Simulation summary

With MACE-MPA-0 (machine-learned potential), we obtain for an ordered PbS0.25Se0.5Te0.25(1 0 0) slab (C2/m, #12) (14.2 Å film) a surface energy σ of 0.29 J/m^2.

With LDA, we obtain for the (110) surface of Ni3Sn2Bi2 (C2/m) (11.6 Å film) a mean density of states in a window of roughly ±0.2 eV centred on EF of 0.485 states/eV per atom.

With LDA, we obtain for the Ni-Zn-Cu compound Ni2ZnCu (Fm-3m, #225) a mean atomic volume of 10.8 Å³ per atom.

With PBEsol, we obtain for the (100) surface of ZrCuSi2 (P4/nmm) (3.7 Å film) a mean density of states in a window of roughly ±0.2 eV centred on EF of 0.658 states/eV per atom.